r2SCAN predicts that the (001) surface of GaZr4N4 (P4mm) has an E<sub>surf</sub> of 0.8 J/m².